| compound | space group | case | theory | remark | residual (zero-temperature) resistivity [μΩ cm] | residual resistivity per unit defect concentration [μΩ cm per % of sites] |
|---|---|---|---|---|---|---|
| titanium disilicide | Cmcm, #63 | Si lattice sites left vacant at random, mean over directions with stationary atoms, defect-to-lattice-site ratio 3.0:100, or 5% of the silicon positions | LDA + Kubo-Greenwood on PBEsol geometries | not checked against measurements | 126 | 42 |
| W | Im-3m | randomly placed interstitial N atoms, 6.0 per 100 lattice sites, atoms at rest, averaged over directions | PBEsol + Kubo-Greenwood | not checked against measurements; spin-orbit coupling, which is left out, would probably raise it | 41.4 | 6.9 |
| Ta | Im-3m | randomly placed interstitial N atoms, 6.0 per 100 lattice sites, atoms at rest, averaged over directions | r2SCAN + Kubo-Greenwood on PBEsol geometries | not checked against measurements | 29.1 | 4.9 |
| cobalt monosilicide | P2₁3, #198 | Co lattice sites left vacant at random, mean over directions with stationary atoms, defect-to-lattice-site ratio 6.2:100, or 12% of the cobalt positions | LDA + Kubo-Greenwood on PBEsol geometries | not checked against measurements; unreliable and perhaps mostly an artifact, as the method gives even the perfect crystal a sizable resistivity; the host has few or slow carriers, so it may be off severalfold | 335 | 54 |